Simulation summary

HfWO5 (C2) by DFT-PBEsol -> theoretical lowest direct bandgap 2.548 eV